## freestanding (010)-oriented ZrO₂ thin film 6 cation layers thick, cut from the ferroelectric orthorhombic Pca2_1 phase, polarization along the c axis, 2×1 cell, bare, 1 Zr replaced by Si per 54 Å² cell, dopants in the second cation layer
r2SCAN+rVV10 results
remark: not checked against measurements
reaction energy for Si doping from alpha-cristobalite, expelling monoclinic-phase ZrO₂: 0.623 eV per Si
doping-induced change in the vacuum level difference (dopant-side surface minus opposite surface): -0.31 eV

## free-standing (101) slab of tetragonal (P42/nmc) Hf₀.₅Zr₀.₅O₂ with 6 cation layers, indexed on a 3.6 × 3.6 × 5.2 Å cell, Hf and Zr in alternate planes, 1×2 cell, bare, doped with 1 Si for Hf per 90 Å² cell, dopants in the outermost cation layer at the face with the lower vacuum level before doping
one-shot HSE06 on r2SCAN+rVV10 orbitals and geometries results
remark: not checked against measurements
reaction energy for Si doping from alpha-cristobalite, expelling monoclinic-phase HfO₂: 0.645 eV per Si